Calculated properties

When an As-on-Si substitution in Cu7Si [Fm-3m, #225] (sublattice concentration 1/4) is calculated with PET-OMAD-S (machine-learned potential), the energy of substitution is 0.72 eV.